Simulation summary

r2SCAN-L run on CrVO4-type InPO4 (Cmcm), Ge substituting for In, 1 in 6 (remark: doubtful: it includes the strain energy of another functional's geometry) finished: energy of substitution = 2.82 eV
optB88-vdW run on Al2Pt5Y(100) slab (I4/mmm), 10.2 Å thin film finished: density of states within about 0.2 eV of the Fermi energy = 0.411 states/eV per atom